Simulation summary

Hg4TeS3 in P-43m
functional: PBEsol+D3(BJ)
cell volume per atom: 26.6 A^3/atom

(11-20)-oriented CoPd surface in P-6m2, film thickness 6.6 Å
functional: DFT-PBEsol
γ_surf: 2.13 J/m^2

(100)-oriented Si3C2Ge surface in Imm2, film thickness 8.0 Å
functional: DFT-PBEsol
electron affinity (EA): 4.99 eV

Li6GeMoO8 in P2, neutral molybdenum on the lithium site (Mo_Li) (site 5 of 6), 32-site supercell
functional: DFT-PBE
total magnetization of the cell: 1 μB

WS2, arsenic dopant on a sulfur site (As_S) in a sheet, substituted fraction x = 1/24
functional: DFT-PBE
E_vac − EF: 5.53 eV

Pd2Ni2SiGe3 in Pm
functional: DFT-PBEsol
near-Fermi-level density of states (DOS, window half-width ≈ 0.4 eV): 0.329 states/eV per atom

Mn3Au3Sn2 in Amm2
functional: DFT-PBE
crystal density: 11.21 g/cc
average nearest-neighbour interatomic distance: 2.819 Å
lattice parameter along the a axis: 4.722 Å
cell length b: 6.400 Å
average distance d_avg from Au to the 12 nearest atoms: 2.978 Å

CoNi2Cu in P4mm
functional: EAM (force field)
bulk modulus: 164 GPa